Computed values

Within RPBE, aluminum interfacial diffusion at the coincidence-lattice interface of Rh(111) against O-terminated SiO₂ α-quartz (0001) (matched at 13:4 surface cells, rotated by 13.9°, SiO2 strained by -1.5% and -1.5%) (remark: the same calculation in r2SCAN missed its lab check; an idealized interface; metastable, as the host can rebuild around the defect) is found to have a segregation energy relative to the most stable site in bulk Rh (negative = favourable) of -2.56 eV.

Within r2SCAN, Ar diffusion along the Σ11 (113)[11̄0] symmetric tilt grain boundary in fcc Rh (remark: this method missed its lab check) is found to have a segregation energy relative to the most stable site in bulk Rh (negative = favourable) of -1.12 eV.